InAuO3 (C2/c, no. 15), ε_biax = -3% in the (010) plane by PBE → conduction-band effective mass 1.02 mₑ